{"formula": "PbLuInS4", "sg": "Pnma", "case": "element: Pb", "xc": "a learned potential, harmonic, on a structure that the potential relaxed and DFT didn't", "maximum phonon frequency at Γ from a machine-learned interatomic potential (no NAC) [cm⁻¹]": 359, "minimum phonon frequency over cell-doubling q-points with a machine-learned interatomic potential (negative values denote imaginary frequencies) [cm⁻¹]": 22, "phonon ω_max (MLIP) [cm⁻¹]": 359, "first moment of the normalised phonon DOS from a machine-learned potential [cm⁻¹]": 172, "upper-to-lower edge frequency ratio of the lowest phonon band gap (machine-learning potential, 1 if no gap)": 1, "ZPE (MLIP) [meV per atom]": 31.9}